{"formula": "gas-phase oxidative addition Rh(C2H4)2(acac) + SiH4 → RhH(C2H4)2(SiH3)(acac)", "case": "acac: acetylacetonate", "xc": "PBE0-D3(BJ)//ωB97X-D3(BJ)", "remark": "the same calculation in ωB97M-V missed its lab check on transition metals' reaction enthalpies", "reaction enthalpy at 298 K [kJ/mol]": -3.8}
{"formula": "neutral V atom interacting with a neutral Ga atom in vacuum", "case": "lowest electronic state found, positive if the Ga end is positive", "xc": "scalar-relativistic r2SCAN", "dipole moment (2 Å apart) [D]": -1.57, "dipole moment (2.2 Å apart) [D]": -1.84}
{"formula": "low-density amorphous InGaZnO4 (5.53 g/cm³)", "case": "Zn atom (bonded to 4 O and 1 H; to 4 O without the defect; 1.71 Å from the defect) at interstitial H (charge -1; as H on metal; nearest metals Zn at 1.6 Å, Zn at 1.7 Å, Zn at 2.9 Å, Zn at 3.1 Å and In at 3.3 Å)", "xc": "HSE06 on r2SCAN geometries", "remark": "such values missed their lab check; a learned potential made the glass; usually not the lowest form at this charge", "quadrupole coupling C_Q of ⁶⁷Zn [MHz]": -12.8}
{"formula": "the reaction CH3OH* → CH3* + OH* on Rh(111) precovered with 1.9 acac per nm²", "case": "1.57 nm² cell, acac: acetylacetonate", "xc": "RPBE//rev-vdW-DF2", "activation barrier from the adsorbed reactant [eV]": 2.02, "reverse activation barrier from the separately adsorbed products [eV]": 1.83, "energy of the transition state relative to the gas-phase reactant [eV]": 1.98}